Computed values

crystal & space group & system & theory & remark & result & lab value \\
\hline
CaLa2ZrO6 & R-3 & - & HSE06+BSE & doubtful & lowest direct exciton binding energy 0.703 eV; lowest bright exciton energy 5.394 eV; n(589 nm) with excitonic effects 2.128 & - \\
Zr$_3$GeO$_8$ & I$\bar{4}$2m & strained +0.75% in shear between [001] and [110] & HSE06+BSE & - & lowest direct exciton binding energy 0.561 eV; lowest bright exciton energy 5.498 eV; n(589 nm) with excitonic effects 2.236 & - \\
LuScO$_4$ & Cm & - & HSE06+BSE & doubtful & lowest direct exciton binding energy 1.377 eV; lowest bright exciton energy 4.142 eV; n(589 nm) with excitonic effects 2.090 & - \\
wurtzite-derived Mg$_2$PN$_3$ & - & - & G0W0+BSE & - & lowest direct exciton binding energy 0.735 eV; n(589 nm) with excitonic effects 2.046 & - \\
silica & P2$_1$/c & - & HSE06+BSE & - & lowest direct exciton binding energy 1.257 eV; n(589 nm) with excitonic effects 1.550 & SiO2 (quartz, P3121): refractive index = 1.544 (at 589 nm, birefringent); SiO2 (α-quartz, P3121): exciton binding energy = 0.6 eV (single crystal, approximate, absorption edge minus first exciton peak) \\
lanthanum yttrium oxide & R$\bar{3}$ & - & HSE06+BSE & doubtful & lowest direct exciton binding energy 0.713 eV; lowest bright exciton energy 5.146 eV; n(589 nm) with excitonic effects 2.127 & - \\
Al$_6$WO$_{12}$ & R$\bar{3}$ & - & HSE06+BSE & - & lowest direct exciton binding energy 1.409 eV; lowest bright exciton energy 4.003 eV; n(589 nm) with excitonic effects 2.123 & - \\
C$_3$H$_{12}$GaN & R3m & - & HSE06+BSE & - & lowest direct exciton binding energy 2.050 eV; lowest bright exciton energy 4.953 eV; n(589 nm) with excitonic effects 1.706 & - \\